First-principles data

r²SCAN ΔSCF on r²SCAN+rVV10 geometries gives a surface Mg atom (bonded to 5 O, and to Cl of the adsorbate; 0.1 Å above the adsorbate-free surface's top heavy atom; one of 4 alike) beside intact adsorbed TiCl4 on bare MgO(100) (coverage 0.71 per nm²) (remark: its lab check passed, but had no case like this; a bond of the surface opens) a Mg 2p3/2 core-level shift with respect to the substrate line of 0.89 eV, an initial-state Mg 2p3/2 chemical shift referenced to the substrate signal of 0.76 eV and a relaxation contribution to the Mg 2p3/2 chemical shift with respect to the substrate peak of 0.13 eV.